The neutral Hf vacancy (site 1 of 2) in orthorhombic Hf2TiGeO8 in Pmmm (36-atom cell) was studied in PBEsol (remark: doubtful: the moment doesn't fit the electron count, so bands are partly filled on this k-mesh), where its net spin moment of the cell equals 3.858 μB and its largest spin moment on one atom equals 0.556 μB. Within r2SCAN+D3(BJ), the neutral I vacancy in trigonal NbVI6 in P-31m (24-atom cell) is found to have a net spin moment of the cell of 5 μB and a largest spin moment on one atom of 2.582 μB. Within r²SCAN, a Pt dopant on an Au site in tetragonal Cs5AuO2Se in P4/mmm (1 in 4) is found to have a net spin moment of the cell of 1 μB and a largest spin moment on one atom of 0.423 μB. A Cu dopant on a vanadium site in palmierite-type Sr3V2O8 (1 in 4) was studied in r2SCAN+rVV10, where its net spin moment of the cell equals 2 μB and its largest spin moment on one atom equals 0.731 μB. Within HSE06, Fe substituting for Al (site 2 of 3) in WAl5 in P6322 (1 in 40) (remark: doubtful) is found to have a net spin moment of the cell of 3.636 μB. The neutral Zn vacancy in tetragonal BeZnS2 in I-42d (32-atom cell) was studied in r²SCAN, where its net spin moment of the cell equals 1.998 μB and its largest spin moment on one atom equals 0.304 μB. Within PBEsol, Al substituting for Ga (site 2 of 2) in MnGa2O4 in I-4 (1 in 10) is found to have a net spin moment of the cell of 25 μB and a largest spin moment on one atom of 4.094 μB. Hf substituting for La in SrLa2O4 in Fd-3m (1 in 8) was studied in PBEsol (remark: doubtful: the moment doesn't fit the electron count, so bands are partly filled on this k-mesh), where its net spin moment of the cell equals 0.778 μB and its largest spin moment on one atom equals 0.034 μB. Within r2SCAN+rVV10, a neutral Ga vacancy (site 1 of 6) in Ga6AlN7 in Cm (28-atom cell) is found to have a net spin moment of the cell of 3 μB and a largest spin moment on one atom of 0.595 μB. Within PBEsol+SOC, a neutral Mg vacancy in MgCd3Se4 in P3m1 (32-atom cell) (remark: doubtful: the moment doesn't fit the electron count, so bands are partly filled on this k-mesh) is found to have a net spin moment of the cell of 1.8 μB, a largest spin moment on one atom of 0.307 μB and a largest orbital moment on one atom, in size of 0.023 μB. A Ge dopant on an As site (site 4 of 7) in trigonal In6Al2As7Sb in P3m1 (14.3% Ge) was studied in r²SCAN (remark: doubtful), where its net spin moment of the cell equals 0.136 μB and its largest spin moment on one atom equals 0.052 μB. W substituting for Ag in delafossite AgInO2 in R-3m (1 in 7) was studied in PBEsol (remark: doubtful: the moment doesn't fit the electron count, so bands are partly filled on this k-mesh), where its net spin moment of the cell equals 1.663 μB and its largest spin moment on one atom equals 0.564 μB. Within PBEsol+SOC, a neutral Lu vacancy in KLuO2 in R-3m (28-atom cell) is found to have a net spin moment of the cell of 2.924 μB, a largest spin moment on one atom of 0.232 μB and a largest orbital moment on one atom, in size of 0.051 μB. Within HISS, a Cd dopant on a Ni site (site 2 of 2) in rhombohedral MgNi2SbO6 in R3 (1 in 8) is found to have a net spin moment of the cell of 10 μB and a largest spin moment on one atom of 1.711 μB. Within PBEsol, the neutral O vacancy in λ-MnO2 (24-atom cell) (remark: not the ground state) is found to have a net spin moment of the cell of 24 μB and a largest spin moment on one atom of 2.621 μB. Within r2SCAN+D3(BJ)-ATM, a Ba dopant on a Rb site in triclinic RbICl in P-1 (1 in 10) is found to have a net spin moment of the cell of 1 μB and a largest spin moment on one atom of 0.418 μB. Within PBEsol, the neutral As vacancy (site 2 of 3) in monoclinic Al6PAs3Sb2 in Pm (24-atom cell) (remark: doubtful) is found to have a net spin moment of the cell of 0.261 μB and a largest spin moment on one atom of 0.027 μB. Within HLE16, the neutral O vacancy (next to 2 Mg and 2 Ni) in orthorhombic MgNi2O5 in C222_1 (32-atom cell) (remark: doubtful) is found to have a net spin moment of the cell of 0.115 μB and a largest spin moment on one atom of 1.413 μB. Within TASK, the neutral Cs vacancy (site 2 of 2) in orthorhombic Cs3KCl4 in Cmmm (32-atom cell) is found to have a net spin moment of the cell of 1 μB and a largest spin moment on one atom of 0.092 μB. The neutral P vacancy in hexagonal Sr3Ca3As4P2 in P-62m (36-atom cell) was studied in PBEsol (remark: doubtful), where its net spin moment of the cell equals 0.251 μB and its largest spin moment on one atom equals 0.020 μB. A Ce dopant on a Ca site in orthorhombic Ca2Al2O5 in Ima2 (1 in 8) was studied in r²SCAN, where its net spin moment of the cell equals 2 μB and its largest spin moment on one atom equals 1.129 μB. Bi substituting for Ti in geikielite (MgTiO3) in R-3 (1 in 8) was studied in PBEsol, where its net spin moment of the cell equals 1 μB and its largest spin moment on one atom equals 0.156 μB. A Cl dopant on a Br site in trigonal CsScMnBr6 in P312 (16.7% Cl) was studied in MS0, where its net spin moment of the cell equals 5 μB and its largest spin moment on one atom equals 4.555 μB. A neutral Fe vacancy in Mn2FeTaO6 in R3 (40-atom cell) was studied in PBEsol (remark: doubtful: the moment doesn't fit the electron count, so bands are partly filled on this k-mesh), where its net spin moment of the cell equals 14.36 μB and its largest spin moment on one atom equals 4.023 μB. A Rh dopant on a Cu site in 3R-YCuO2 (14.3% Rh) was studied in PBEsol, where its net spin moment of the cell equals 2 μB. Within rMS-RPBEl, a Rh dopant on a Mg site in wurtzite MgTe (1 in 18) is found to have a net spin moment of the cell of 3.001 μB and a largest spin moment on one atom of 1.669 μB. Within PBEsol+SOC, the neutral Zr vacancy in cubic Ba2ZrGeO6 in Fm-3m (40-atom cell) (remark: doubtful: the moment doesn't fit the electron count, so bands are partly filled on this k-mesh) is found to have a net spin moment of the cell of 3.332 μB, a largest spin moment on one atom of 0.263 μB and a largest orbital moment on one atom, in size of 0.009 μB. Within PBEsol, the neutral P vacancy (site 2 of 3) in monoclinic In2PSb in Pm (24-atom cell) (remark: doubtful) is found to have a net spin moment of the cell of 0.246 μB and a largest spin moment on one atom of 0.018 μB. A C dopant on a N site (next to 2 Ga and 2 In) in orthorhombic InGa4N5 in Imm2 (1 in 15) was studied in vdW-DF-cx (remark: doubtful: the moment doesn't fit the electron count, so bands are partly filled on this k-mesh), where its net spin moment of the cell equals 0.832 μB and its largest spin moment on one atom equals 0.334 μB. A Pd dopant on a Cu site in tetragonal Ba3Sc2Cu2O5S2 in I4/mmm (1 in 4) was studied in r2SCAN+D3(BJ) (remark: doubtful: the moment doesn't fit the electron count, so bands are partly filled on this k-mesh), where its net spin moment of the cell equals 0.750 μB and its largest spin moment on one atom equals 0.221 μB. Within HSE06, a Ti dopant on a Nb site in cubic NbNi2 in Fd-3m (1 in 8) (remark: doubtful) is found to have a net spin moment of the cell of 14.75 μB and a largest spin moment on one atom of 0.712 μB. Within r²SCAN, Au substituting for W in WO3 in P-421m (12.5% Au) (remark: doubtful) is found to have a net spin moment of the cell of 1 μB.